Compound	Symmetry	Case	Method	Remark	Result
BaPdZn2	R-3m	+3.6% biaxial strain in the (0001) plane	HSE06	without LO-TO splitting	maximum zone-center phonon frequency (no LO-TO splitting) 140 cm-1
YAl$_{2}$Sr	Fm-3m	-	PBEsol	-	resistivity ρ at 300 K 36.5 μΩ·cm
ThSrBr$_{6}$	C2/m	-	optB86b-vdW	doubtful: it includes the strain energy of another functional's geometry	formation enthalpy -2.16 eV/atom
MgNbIrNi	F-43m	-	PBEsol	without LO-TO splitting	maximum zone-center phonon frequency (no LO-TO splitting) 323 cm-1